DFT results

PBEsol on r²SCAN+rVV10 geometries run on freestanding (-101)-oriented monoclinic ZrO2 (P21/c) thin film with a thickness of 8 cation layers, oxygen replaced with nitrogen on both faces, 1 × (3 out, 2 in) per face per 35 Å² cell (remark: not checked against measurements) finished: surface energy per unit area (mean of both faces, relative to the crystal and free NH3 and H2O at 0 K) = 3.17 J m-2, relative energy (references: monoclinic P21/c bulk, free NH3 and free H2O, 0 K) = 874.6 meV per cation, oxygen-to-nitrogen exchange reaction energy of the bare film with NH3, evolving H2O, per 3 O replaced by 2 N (negative when favoured) = 4.034 eV, unsigned vacuum potential jump ΔV_vac between opposite faces = 0.00 eV
r²SCAN+rVV10 run on freestanding (-101)-oriented monoclinic HfO2 (P21/c) thin film with a thickness of 8 cation layers, pristine surfaces, ε_biaxial = +3% (remark: not checked against measurements) finished: surface energy per unit area (mean of both faces, relative to the equally strained crystal) = 1.66 J m-2, total energy referenced to the zero-strain bulk monoclinic phase (space group P21/c) = 551.5 meV per cation, parent-crystal energy at the film's strain, referenced to the bulk monoclinic P21/c phase at zero strain = 75.2 meV per cation, unsigned vacuum potential jump ΔV_vac between opposite faces = 0.00 eV
one-shot HSE06 on r²SCAN+rVV10 orbitals and geometries run on a free-standing (100) film of 6 cation layers cut from non-polar orthorhombic (Pbcn) Hf0.5Zr0.5O2, indexed on a 4.9 × 5.7 × 5.2 Å cell, Hf and Zr in alternate planes, at +3% biaxial strain, bare (remark: not checked against measurements) finished: surface energy per unit area (mean of both faces, relative to the equally strained crystal) = 1.61 J m-2, total energy referenced to the zero-strain bulk monoclinic phase (space group P21/c) = 634.9 meV per cation, parent-crystal energy at the film's strain, referenced to the bulk monoclinic P21/c phase at zero strain = 108.5 meV per cation